First-principles data

At the LAK on r2SCAN geometries level, an O atom (bonded to 2 In, 1 Ga and 1 Zn; 3.83 Å from the defect) at interstitial H (charge -1; as H on metal; nearest metals Zn at 1.6 Å, In at 1.9 Å, Zn at 2.4 Å, Zn at 2.5 Å and Ga at 2.9 Å) in amorphous oxide with a metal composition of In:Ga:Zn = 2:1:3 (remark: such values missed their lab check; a learned potential made the glass; usually not the lowest form at this charge) shows a ¹⁷O quadrupolar coupling constant C_Q of 3.33 MHz.